Computed values

| formula | space group | experiment | theory | remark | magnetic moment [μB/atom] |
|---|---|---|---|---|---|
| Cd2SiTe4 | P-42m, tetragonal | - | HSEsol | - | 0.00 |
| YbHgSn | P63mc | - | r²SCAN | - | 0.00 |
| Hg3ICl | I4mm | - | rev-vdW-DF2 | - | 0.00 |
| InOBr | Pmmn, orthorhombic | - | r²SCAN+rVV10 | - | 0.00 |
| NaCrSi2O6 | C2/c, monoclinic | - | r²SCAN+rVV10 | the magnetic order is undecided | 0.30 |
| Li2CoInO4 | C2/m, monoclinic | - | r²SCAN+U | - | 0.00 |
| α-Fe2O3 | R-3c | saturation moment per atom 0.002 μB (α (hematite), in a saturating field, along perpendicular to [111], weak ferromagnetic moment of canted antiferromagnet) | HSE | - | 0.00 |
| BeTiN2 | P3m1, trigonal | - | r²SCAN | - | 0.00 |
| FeCl3 | R-3c, rhombohedral | - | r²SCAN+U+rVV10 | - | 0.00 |
| 3R-TaSe2 | - | - | optB86b-vdW | - | 0.00 |
| NiO2 | Pnnm | - | GGA-PBE | - | 0.00 |
| Ta3Pd2Si3 | Cmcm, orthorhombic | - | GGA-PBE | - | 0.00 |
| La4C | Pm-3m, cubic | - | r²SCAN | - | 0.37 |
| Na2Mn5O10 | C2/m, monoclinic | - | r²SCAN+U | - | 1.00 |
| CaPdPo | F-43m, cubic | - | r²SCAN | - | 0.00 |
| Lu2PaS4 | P2/m, monoclinic | - | r²SCAN | the magnetic order is undecided | 0.19 |
| EuSiF6 | R-3m | - | r²SCAN | the magnetic order is undecided | 0.88 |
| KTbS2 | R-3m, rhombohedral | - | r²SCAN+rVV10 | 4f moments left out | 0.00 |
| α-CrF4 | P42/mnm, tetragonal | - | r²SCAN | - | 0.00 |
| half-Heusler MnIrSb | - | saturation moment per atom 1.27 μB (C1_b half-Heusler) | r²SCAN | - | 0.00 |
| Ti2Fe3Ni | P63/mmc | - | r²SCAN | - | 0.83 |
| LiAsTe2 | I41/amd, tetragonal | - | r²SCAN+rVV10 | - | 0.00 |
| RbFeCl4 | I41/a, tetragonal | - | r²SCAN+U | - | 0.00 |
| Hf2Ta5Co6 | R-3m, rhombohedral | - | r²SCAN | - | 0.00 |
| Rh3Sb | Pm-3m, cubic | - | r²SCAN | - | 0.00 |
| LaZrGe3 | P63/mmc, hexagonal | - | r²SCAN | - | 0.00 |
| Ba2MnSnO6 | R-3m, rhombohedral | - | r²SCAN | - | 0.00 |
| FeNiGa | P63/mmc, hexagonal | - | GGA-PBE | - | 0.88 |
| Tl2HgO2 | P21/c, monoclinic | - | r²SCAN+rVV10 | - | 0.00 |
| NO2 | P21/m | - | r²SCAN+D4 | - | 0.00 |
| Zr3Ir | Pm-3n, cubic | - | GGA-PBE | - | 0.00 |
| Nb4Al | I4/mmm, tetragonal | - | r²SCAN | - | 0.00 |